Simulation summary

Within DFT-PBEsol, the (0001) surface of Ca2Mg4Zn [R-3m] (7.4 Å film) (remark: doubtful) is found to have a work function of 3.64 eV.
tetragonal Nb2CrRu(110) surface [P4/mmm, #123] (d_slab = 8.7 Å) was studied in mBEEF (remark: doubtful: the cells may be in different spin or electronic states, so their differences needn't come from the stated change), where its work function equals 4.52 eV.
orthorhombic SrNiGe2(100) surface [Cmmm, #65] (d_slab = 10.3 Å) was studied in WC, where its work function equals 3.29 eV.
Within DFT-PBEsol, the (001) surface of YScIr [Pnma] (8.6 Å film) is found to have a work function of 3.05 eV.